isolated neutral W–Au diatomic system, lowest electronic state found, classical scattering, repulsive part of the potential, vs. center-of-mass energy by scalar-relativistic PBE0 (remark: not checked against measurements) => momentum-transport cross section for collisions at 100 eV 5.49 Å², momentum-transport cross section for collisions at 300 eV 3.68 Å², momentum-transport cross section for collisions at 1000 eV 2.22 Å², momentum-transport cross section for collisions at 3000 eV 1.31 Å²
bare Cu(111) surface, one impact of a neutral 25 eV Ar atom, incidence: normal, aim offset: 0.1 Å from the highest Cu, impact parameters: 0.10 Å (Cu, top) and 1.36 Å (Cu, 2.1 Å below top), slab: 0 K, frame: max. force on projectile by RPBE on r²SCAN geometries (remark: not checked against measurements; one trajectory, not a mean) => E_pot relative to the resting slab plus the isolated projectile 16.99 eV
aqueous cleavage of the Si-H bond of Si(SiH3)3-H (a cluster model of silicon) by HF with H3O⁺, 3 more waters included explicitly, 1 mol dm⁻³ etchant with its components already associated, proceeds directly with no adduct by PBE0-D3(BJ)/SMD//B3LYP-D4 (remark: this method missed its lab check) => free energy of the pre-reaction complex with respect to the isolated reactants at 25 °C 32.0 kJ mol⁻¹, transition-state Gibbs energy with respect to the separated reactants at 25 °C (Si-F bond forming, Si-H bond breaking, 3 hydrogen transfers) 113.5 kJ mol⁻¹, ΔG(separated reactants → product complex) at 25 °C -8.6 kJ mol⁻¹
interstitial O in amorphous In-Ga-Zn oxide (In:Ga:Zn = 1:3:6), charge -2, as an oxide ion, with O bonded to Ga at 1.88 Å, Zn at 1.96 Å, Zn at 2.11 Å, Zn at 2.15 Å by r2SCAN (remark: a learned potential made the glass) => highest local vibrational mode frequency of the defect (harmonic, frozen host) 569 cm⁻¹, atoms-in-molecules (AIM) charge on that oxygen atom -1.31 e
substrate-free HfO2 film 4 cation layers thick, cut parallel to the (001) plane of the monoclinic P21/c crystal, after adsorption of 2 H2O per 26 Å² on each of the two surfaces by r²SCAN+rVV10 (remark: not checked against measurements) => average surface M–O_2c bond length 2.04 Å, average q_Bader of surface O bound to 2 cations -1.28 e, average surface M–O_3c bond length 2.09 Å, average q_Bader of surface O bound to 3 cations -1.30 e, average surface M–O_4c bond length 2.20 Å, average q_Bader of surface O bound to 4 cations -1.34 e
MoCl5 on the bare p(2×2)-reconstructed Si(100) surface with buckled dimers, adsorbed as the whole molecule, 0.85 per square nanometre by RPBE-D3//r²SCAN+rVV10 (remark: the same calculation in r2SCAN+rVV10 missed its lab check; at best metastable, as a reacted form is lower in r2SCAN+rVV10) => adsorption energy, negative when adsorption is favourable -3.65 eV
added W atom in a-Ni60Nb40, relaxation started from the biggest holes in the network, averaged over sites by RPBE on r²SCAN geometries (remark: not checked against measurements; a learned potential made the glass) => solution energy with respect to elemental bulk W 0.95 eV
amorphous In-Ga-Zn-O (In:Ga:Zn = 3:1:1), Ga atom (bonded to 4 O; 3.13 Å from the defect) at interstitial H (charge +1; as a hydroxyl; nearest metals Zn at 2.4 Å, Zn at 2.4 Å, In at 2.6 Å, Zn at 2.8 Å and Zn at 2.9 Å) by r2SCAN (remark: such values missed their lab check; a learned potential made the glass) => ⁷¹Ga C_Q 15.4 MHz, asymmetry parameter η of the electric field gradient tensor 0.32
zinc blende BN, substitutional Ni impurity at the B site (Ni_B) by DD-RSH-CAM (remark: this method missed its lab check on levels) => 300 K emission peak width (FWHM) for capture of a CBM electron by the 0 charge state 0.64 eV
amorphous SiO2 with one OH group per six Si atoms (Si36O75H6 model), one CO molecule, diffusion bottleneck in a single cell, its center 2.33 Å from the closest atom of the guest-free glass, closest contact d(C–O) = 2.58 Å by r²SCAN on r²SCAN+rVV10 geometries (remark: not checked against measurements; the glass is a bond-switching model; what the saddle joins is unconfirmed) => activation energy for permeation, from the gas phase to the top of the easiest path through the glass 0.55 eV, diffusion barrier (highest point on the lowest-barrier path through the glass, relative to the lowest-energy site) 0.67 eV
α-AlF3(01-12) with an added AlF3 monomer, ligand transfer F* + AlH(CH3)2 → H* + AlF(CH3)2, which hands H to the added Al atom (originally bonded to 5 F), 1.92 nm^2 surface supercell by HSE06-D3(BJ)//r²SCAN+rVV10 (remark: not checked against measurements) => pre-reaction adsorption energy, negative for a bound state -2.42 eV, energy change of reaction, separated reactants to products after desorption -0.22 eV
baddeleyite (ZrO2), C in an interstitial position (C_i), charge +1, spin 1/2, about C1 symmetry, nucleus: C with 2 O at 1.40 Å and 2 Zr at 2.34 to 2.39 Å, part of the defect and with the most spin by r²SCAN on HSE06 geometries (remark: this charge is never the stable one) => Voronoi atomic spin population ρ 0.564 electrons